Calculated properties

* Pb₃SnO₈ (Pm): PBEsol+D3 (remark: doubtful: it includes the strain energy of another functional's geometry) ΔH_mix relative to PbO₂ (Pnma) and SnO₂ (Pnma) 8.853 meV/atom